DFT results

Pa2VS5 in C2/c
functional: r2SCAN meta-GGA
magnetic moment: 0.00 Bohr magnetons per atom

PH4F in P4/nmm
functional: r²SCAN+D4
magnetic moment: 0.00 Bohr magnetons per atom

Rb3WO3F3 in R3
functional: r²SCAN+rVV10
magnetic moment: 0.00 Bohr magnetons per atom

silicon nitride imide in Cmc21
functional: DFT (PBE)
magnetic moment: 0.00 Bohr magnetons per atom

LiCu3Se3 in R-3
functional: r²SCAN+rVV10
magnetic moment: 0.00 Bohr magnetons per atom

Ti3Cr3SiP2 in P-62m
functional: r2SCAN meta-GGA
magnetic moment: 0.59 Bohr magnetons per atom

lanthanum chloride in P63/mmc
functional: r²SCAN+rVV10
magnetic moment: 0.00 Bohr magnetons per atom

Be4Ti2N5 in R-3m
functional: r2SCAN meta-GGA
magnetic moment: 0.00 Bohr magnetons per atom

LaBi2 in I4/mmm
functional: r²SCAN+rVV10
magnetic moment: 0.00 Bohr magnetons per atom

Ta4CoOs3 in Im-3m
functional: r2SCAN meta-GGA
magnetic moment: 0.00 Bohr magnetons per atom

PbBi2O6 in P-31m
functional: r2SCAN meta-GGA
magnetic moment: 0.00 Bohr magnetons per atom

UNpMoB6 in Pbam
functional: r2SCAN meta-GGA
magnetic moment: 0.00 Bohr magnetons per atom

LuPt2 in Fd-3m
functional: DFT (PBE)
magnetic moment: 0.00 Bohr magnetons per atom

Rb2MnBr4 in P4/mmm
functional: r²SCAN+U
magnetic moment: 0.00 Bohr magnetons per atom

BaBe2N2 in P4/mbm
functional: r²SCAN+rVV10
magnetic moment: 0.00 Bohr magnetons per atom

Ho5Tl3 in P63/mcm
functional: DFT (PBE)
remark: 4f moments left out
magnetic moment: 0.00 Bohr magnetons per atom

antifluorite Rb2S in Fm-3m
functional: r2SCAN meta-GGA
magnetic moment: 0.00 Bohr magnetons per atom

Ca2YGe2Si2 in P42/nmc
functional: r2SCAN meta-GGA
magnetic moment: 0.06 Bohr magnetons per atom

LaSbAs in P4/nmm
functional: r²SCAN+rVV10
magnetic moment: 0.00 Bohr magnetons per atom

LiRhF4 in P21/c
functional: r²SCAN+rVV10
magnetic moment: 0.00 Bohr magnetons per atom

ThOS in P4/nmm
functional: HSE06 hybrid DFT
magnetic moment: 0.00 Bohr magnetons per atom

Hg2SnSe4 in Pc
functional: r²SCAN+rVV10
magnetic moment: 0.00 Bohr magnetons per atom

K3CoO3Br in P63/m
functional: r²SCAN+U+rVV10
remark: the magnetic order is undecided
magnetic moment: 0.12 Bohr magnetons per atom

α-aluminum hydride
functional: HSE06 hybrid DFT
magnetic moment: 0.00 Bohr magnetons per atom

Y3Fe2C3 in I4/mmm
functional: r2SCAN meta-GGA
magnetic moment: 0.00 Bohr magnetons per atom

Fe5Rh7Sn4 in I222
functional: DFT (PBE)
magnetic moment: 1.04 Bohr magnetons per atom

MgMnS2 in P-6m2
functional: r²SCAN+rVV10
magnetic moment: 0.00 Bohr magnetons per atom

Ra2AcPaO6 in Fm-3m
functional: r2SCAN meta-GGA
magnetic moment: 0.00 Bohr magnetons per atom

Cs2Zn3N2S in C2
functional: r2SCAN meta-GGA
magnetic moment: 0.00 Bohr magnetons per atom

Fe2Co3IrSi2 in P-4m2
functional: r2SCAN meta-GGA
magnetic moment: 1.46 Bohr magnetons per atom

Cr3Hf4S8 in C2/m
functional: r2SCAN meta-GGA
magnetic moment: 0.78 Bohr magnetons per atom

AgBiSCl2 in Cmcm
functional: DFT (PBE)
magnetic moment: 0.00 Bohr magnetons per atom